Computed values

We ran r2SCAN+rVV10 on monoclinic Li₂CaAt₄ (C2/m, monoclinic) and found that its quadrupole coupling size (Ca) is 0.523 MHz and its highest NQR line (Ca) is 0.112 MHz.